DFT results

crystal & symmetry & system & method & remark & E$_{vac}$ − E$_F$ [eV] \\
\hline
Y$_5$SiSe$_4$ & I4/m & (100) surface, thickness t = 9.0 Å & DFT-HSE06 & doubtful & 2.6 \\